DFT results

| formula | space group | functional | magnetization M [Bohr magnetons per atom] |
|---|---|---|---|
| TiNb5W2Co4 | I4/mmm | DFT (r2SCAN) | 0.47 |